Simulation summary

crystal; symmetry; system; theory; density of states within about 0.4 eV of the Fermi level [states/eV per atom]
ZrTiSe₄; P2/m; point defect Rh_Zr, 1 in every 4 substituted; rVV10; 0.289